* reaction Ru(Me-amd)(CO)* → Ru(Me-amd)* + CO* on Al/Ru-terminated RuAl(110), Me-amd: N,N'-dimethylacetamidinate: rev-vdW-DF2 TS Ru···C distance (bond cleavage) 2.77 Å, imaginary frequency of the transition state (magnitude, rigid slab) 84 1/cm, net QTAIM charge on the adsorbate in the transition state -0.94 e, ZPE correction to the forward barrier -0.05 eV
* TiAl3 (titanium trialuminide) (I4/mmm), W diffusing by the vacancy mechanism, starting from W_Al + V_Al, lowest-energy pair with W moved to the Ti site: PBEsol on r2SCAN geometries (remark: not checked against measurements; a lower, disordered structure isn't counted; an upper bound; activation energies built on it missed their lab check) activation energy for migration within the (001) plane 1.40 eV, upper bound on the 3D migration barrier 2.05 eV, maximum saddle-point energy of the dopant-moving jumps, with the lowest dopant–vacancy pair as zero 1.29 eV
* amorphous gallium zinc oxide with an atomic Ga:Zn ratio of 1:2, Zn atom (bonded to 4 O at 1.89 to 2.03 Å), defect-free, melt-quenched sample 4: r2SCAN with semicore states (remark: such values missed their lab check; a learned potential made the glass) C_Q (e²qQ/h) of ⁶⁷Zn -22.2 MHz
* monoclinic arsenic triselenide, point defect Ni_i, atoms exchanged with reservoirs of the pure elements: rev-vdW-DF2 with HSE06 band edges (remark: a lower state may be missing; not checked against measurements) defect formation enthalpy with the Fermi energy at midgap 0.17 eV, most stable charge state with the Fermi level at midgap 0.00 e
* intermediate of the gas-phase ligand exchange AlH(C2H5)2 + AlH3 → AlH2(C2H5) + AlH2(C2H5), singlet state, old and new bonds both present: PW6B95-D3(BJ)//ωB97X-D3(BJ) (remark: not checked against measurements) enthalpy minus the summed enthalpies of the isolated reactants, all at 298 K -127.0 kJ/mol
* bare C54-TiSi2(001), surface Si atom (bonded to 4 Ti and 2 Si, and to C of the adsorbate; level with the adsorbate-free surface's top heavy atom; one of 2 alike) beside reacted CF2 (split into CF (on Si and Ti) and F (on Ti)), coverage 0.64 per nm²: r2SCAN+rVV10 (remark: the thin slab distorts; the surface is metastable, as it has a lower form; other products may be lower) distance from Si to its nearest bonded Ti neighbour 2.54 Å, longest Si–Ti bond length 2.83 Å, Si–Si bond length 2.60 Å, Si–C(ads) bond length 1.86 Å
* bare Mo(110), ordered monolayer of the alcohol C4H10O (R-OH → RO* + ½ H2, R = butyl), 4.09 molecules per nm², 2 per cell: optB88-vdW on rev-vdW-DF2 geometries (remark: not checked against measurements; noisy by about 0.05 eV) substrate work function before coating 4.85 eV
* the gas-phase protolysis YCl3 + (CH3)3CNH2 → Y((CH3)3CNH)Cl2 + HCl: PW6B95-D3(BJ)//ωB97X-D3(BJ) (remark: the same calculation in ωB97M-V missed its lab check on transition metals' reaction enthalpies) ΔHr(T = 298 K) 109.9 kJ/mol
* amorphous indium zinc oxide with an atomic In:Zn ratio of 1:1, Zn atom (bonded to 4 O; 3.16 Å from the defect) at interstitial H (charge -1; as H on metal; nearest metals In at 1.8 Å, In at 1.9 Å, Zn at 2.9 Å, Zn at 3.0 Å and Zn at 3.2 Å): r²SCAN (remark: such values missed their lab check; a learned potential made the glass; usually not the lowest form at this charge; the sign means little, as η is near 1) C_Q (e²qQ/h) of ⁶⁷Zn -24.2 MHz, quadrupolar asymmetry parameter ηQ 0.99
* TiO2:Sb,N (rutile, 1 Sb_Ti + 1 N_O in 16 f.u.), lowest-energy configuration found, zero stress, Fmm2, ideal rutile axes a ≤ b: r2SCAN+rVV10 (remark: this method missed its lab check; functionals disagree on whether it's polar; the cell is polar, so this may be a frozen ferroelectric's response; undoped rutile TiO2 comes out much too soft) soft-mode wavenumber along a 60 1/cm, soft-mode frequency along the b axis 60 1/cm, soft-mode frequency along the c axis 35 1/cm, fractional soft-mode contribution to ε_ion along a 0.14, proportion of the ionic dielectric response along b arising from the soft phonon 0.14, Δε_soft/ε_ion along c 0.77
* aqueous VO(OH)2-OVO(OH)2 + OH⁻ reaction (V–O cleavage, V2O5 cluster model), 3 more waters included explicitly, 1 mol dm⁻³ etchant, proceeds by hydrolysis: ωB97M-V/C-PCM//B3LYP-D4 (remark: this method missed its lab check; includes the metal's uptake of water; the metal may hold too few waters; forms with a further bridge, which can be much lower, were left out) relative free energy of the product complex (PC) at 25 °C, with the sum of the isolated reactants set to zero -48.9 kJ/mol
* Ta diffusion along the coincidence interface of Cu(111) with Si-terminated 3C-SiC(111), matched at 13:9 surface cells, rotated by 13.9°, SiC strained by -1.4% and -1.4%: r²SCAN (remark: this method missed its lab check; an idealized interface) segregation energy relative to the most stable site in bulk Cu (negative = favourable) -1.07 eV
* AlN (aluminum nitride), Sc_Al–Si_Al complex, charge +1, C1 symmetry, atom: the defect's Si, with 4 N as neighbours: r²SCAN largest eigenvalue of the on-site force-constant matrix (all other atoms held fixed) 33.8 eV/Å², middle eigenvalue of the on-site force-constant matrix with all other atoms held fixed 31.6 eV/Å², self-force constant along the softest principal axis with the rest of the lattice frozen 29.1 eV/Å²
* V_N–O pair near the Si3N4/GaN heterointerface on the polar faces, a-Si3N4/GaN(000-1) N-face, interface 2, 1.4 Å into the a-Si3N4: r²SCAN (remark: one site in one model; shallow levels aren't counted) thermodynamically stable charge state for EF at the GaN valence band maximum 1 e, lowest-energy charge state with the Fermi level at the GaN CBM -1 e
* uncovered (0001) face of titanium, C atom (in C4H10NSi; bonded to 3 H and N; one of 2 alike) of reacted SiMe2(NMe2)2 (split into C4H10NSi (on Ti), 2 × H (on Ti) and C2H6N (on Ti)), adsorbed at an areal density of 0.84/nm²: r2SCAN on r2SCAN+rVV10 geometries (remark: other products may be lower; the hole is probably overscreened in this small cell; a charge-transfer final state, so the main line may lie higher) Bader charge of C with the core hole (hole charge included) -0.77 e, change in adsorbate Bader electron population from the ground state to the core-hole state (overestimates electron transfer) 0.61
* Ta at the Σ3 (112)[1-10] symmetric tilt grain boundary in fcc Rh, substituting for Rh, 1.41 solute atoms per nm²: LAK + Landauer transport (remark: the same calculation in r2SCAN missed its lab check on pure metals' clean boundaries; the solute hardly binds there; the solute's site lies off the boundary plane; may not be converged) solute contribution to the specific grain boundary resistance 0.066 fΩ m², RA product 0.413 fΩ m², average reflection probability R 49.1 %, Landauer conductance divided by cross-sectional area 1.188 ×10¹⁵ S/m²
* BiSbTe3 (P2/m), point defect Rh_Bi, ordered alloy, at the chemical-potential limit that minimizes the defect formation energy, μ_Rh = -1.4 eV and μ_Bi = -0.61 eV referenced to the elements: r2SCAN+rVV10 with HSE06 band edges (remark: an unsure finite-size correction; not checked against measurements) formation energy in the 0 charge state with the Fermi level at the valence band maximum 1.06 eV, defect formation enthalpy with the Fermi energy at midgap 1.06 eV
* MgZnO2:Ce (space group Pmc2₁) with Ce substituting 6.25% of Zn, [Ce_Zn] = 1.3×10²¹ cm⁻³, ordered alloy, periodically repeated neutral dopants, lattice constants fixed at the undoped r2SCAN values, no SOC: LAK on r2SCAN geometries (remark: not checked against measurements) mean energy of the second-lowest majority-spin Ce f level in the conduction band (above the valence band edge) 4.63 eV, bottom of the second-lowest majority-spin Ce f level in the conduction band (above the valence band edge) 4.46 eV, top of the second-lowest majority-spin Ce f level in the conduction band (above the valence band edge) 5.06 eV, filling of the second-lowest majority-spin Ce f level in the conduction band 0.0 %, share on Ce of the second-lowest majority-spin Ce f level in the conduction band 82 %
* the gas-phase dissociative ionization e⁻ + AsCl2(OtBu) → AsCl2 + OtBu⁺ (rearranged) + 2 e⁻: CCSD(T)//ωB97X-D3(BJ) (remark: not checked against measurements) thermochemical reaction threshold ΔE(0 K) 9.17 eV
* ZnO with 8.33% cation-site Ca doping in the layered-hexagonal (h-BN-type) phase, layers held planar, on a wurtzite-phase (0001) template at +2% epitaxial strain, single quasirandom Zn44Ca4O48 supercell: r2SCAN+rVV10 (remark: the same calculation in HSE06 missed its lab check) calculated E_gap (counting any defect levels) 1.7 eV
* interstitial F in amorphous In-Ga-Zn oxide (In:Ga:Zn = 1:3:2), at a site where it rests at charge -1 as a fluoride ion, with F bonded to Ga at 1.97 Å, Ga at 2.20 Å, Fermi level at the conduction band minimum, against ½F2: HISS (remark: a learned potential made the glass; not checked against measurements; one site in one model) energy of formation for charge state -1 -3.80 eV
* aqueous cleavage of the Si-H bond of SiH-H on an edge of a ten-atom cage cut from silicon and capped with H, as on a (100) face (a cluster model of silicon) by acid hydrolysis with H3O⁺, direct reaction in 1 M etchant without forming an adduct, 3 extra explicit solvent waters: PBE0-D3(BJ)/SMD//B3LYP-D4 (remark: this method missed its lab check; probably too high, as the hydronium must stay beside the bond) effective activation Gibbs energy at 25 °C (maximum rise above the lowest preceding minimum, reactants included) 128.9 kJ/mol, log10(k_Eyring/s⁻¹) per bond at 25 °C with 1 mol/L etchant -9.8
* beta-Ga2O3 (C2/m), Se on O's site, charge +3, spin 1/2, on the O site with 3 Ga at a mean 1.91 Å, about C1 symmetry, nucleus: Ga with 5 O at 1.88 to 2.02 Å and 1 Se at 2.89 Å, 2.89 Å from the atom with the most spin: DD-PBE0 on HSE06 geometries (remark: this charge is never the stable one) e²qQ/h for ⁶⁹Ga 19.7 MHz, spin density integrated over the atom's Voronoi cell 0.004 electrons
* VN (vanadium nitride) (Fm-3m), under [100] uniaxial tensile stress: PBEsol (remark: in r2SCAN the structure is unstable, or nearly so, even before it's strained) true stress at 1% tensile strain 5.78 GPa, true stress at 2.5% tensile strain 13.3 GPa, true stress at 5% tensile strain 22.7 GPa, true stress at 7.5% tensile strain 28.8 GPa, true stress at 10% tensile strain 32.3 GPa, true stress at 12.5% tensile strain 34.1 GPa
* a-InGaZnO (In:Ga:Zn = 1:3:6), O atom (bonded to 2 Ga and 1 Zn; 2.60 Å from the defect) at interstitial H (charge -1; as H on metal; nearest metals Zn at 1.6 Å, Zn at 1.8 Å, Zn at 2.6 Å, Ga at 2.9 Å and Ga at 3.4 Å): r²SCAN (remark: such values missed their lab check; a learned potential made the glass; usually not the lowest form at this charge; includes a lasting rearrangement of the glass) nuclear quadrupole coupling constant C_Q of ¹⁷O 4.35 MHz, quadrupolar asymmetry parameter ηQ 0.71
* ZnSe (zinc selenide), point defect O_i: r2SCAN with HSE06 band edges (remark: a lower state may be missing) most positive stable charge state 1 e
* amorphous gallium zinc oxide with an atomic Ga:Zn ratio of 2:1, Ga atom (bonded to 4 O; 3.71 Å from the defect) at interstitial H (charge -1; as H on metal; nearest metals Ga at 1.6 Å, Zn at 2.1 Å, Zn at 2.8 Å, Ga at 2.9 Å and Zn at 3.5 Å): LAK on r2SCAN geometries (remark: such values missed their lab check; a learned potential made the glass; usually not the lowest form at this charge; includes a lasting rearrangement of the glass) ⁷¹Ga C_Q 19.4 MHz
* Ag solute at the fcc Ir Σ5 (001) twist boundary, 1.35 solute atoms/nm²: PBEsol (remark: the same calculation in r2SCAN missed its lab check) most negative segregation energy among the sites, from the most stable site in bulk Ir (negative = attractive) -0.85 eV
* bare (111) surface of cubic bixbyite In2O3, C atom (bonded to 3 H and N; one of 4 alike) of intact adsorbed SiMe2(NMe2)2, adsorbed at an areal density of 0.56/nm²: r2SCAN ΔSCF on r2SCAN+rVV10 geometries (remark: its lab check passed, but had no case like this) C 1s BE (vs. E_vac of the adsorbate-free surface, one-point calibration to experiment) 291.54 eV
* gaseous VCl3(NiPr2)⁺, singlet, cation of: trichloro(diisopropylamido)vanadium: ωB97X-D3(BJ) (remark: the ion is at best metastable) q_Hirshfeld(V) 0.43 e, lowest Cl Hirshfeld atomic charge 0.00 e, maximum Cl partial atomic charge (Hirshfeld) 0.07 e, Hirshfeld charge on the diisopropylamido ligand 0.49 e
* 4H-silicon carbide, Be_Si–Ti_Si complex, Si_h–Si_k site pair, M(q = 0) = 2 μ_B, M(q = -1) = 1 μ_B: r²SCAN (remark: the spin is unsure; the carrier changes its orbital on the way; from an extrapolated curve; such barriers missed their lab check, and real ones can be far lower) ΔEb for hole capture, q = -1 (classical, from potential energy curves along the configuration coordinate) 0.00 eV, ΔEb for h⁺ capture (Marcus), initial charge state -1 0.01 eV
* an O vacancy with added N near the interface of Al2O3 on Al0.25Ga0.75N(0001), 0.8 Å into the amorphous Al2O3 from interface 1, the Ga face, (0001), of Al0.25Ga0.75N against Al2O3: r²SCAN (remark: one site in one model; shallow levels aren't counted) thermodynamically stable charge state for EF at the Al0.25Ga0.75N valence band maximum 2 e, lowest-energy charge state with the Fermi level at the Al0.25Ga0.75N CBM -1 e